DFT results

crystal & system & functional & remark & stable charge state at the a-InGaZnO4 VBM [e] & q(E_F = E_CBM), a-InGaZnO4 [e] \\
\hline
near-interface oxygen vacancy in a-SiO2/a-InGaZnO4, structural model 2 & layer: amorphous InGaZnO4, distance from interface 1: 5.2 Å, bonded atoms: 1 Ga + 1 In + 2 Zn & HSE & one site in one model; shallow levels aren't counted; a nearby site is lower; a lower state of another sort isn't counted; a lower structure may be missing & 2 & 0.00 \\
Cu-on-Ga substitutional defect near the amorphous Al2O3/amorphous InGaZnO4 heterointerface & 1.9 angstroms inside the InGaZnO4 (amorphous) from interface 1 & HSE & one site in one model; shallow levels aren't counted; includes a wider rearrangement of the stack; its depth differs with its charge & 2 & -1 \\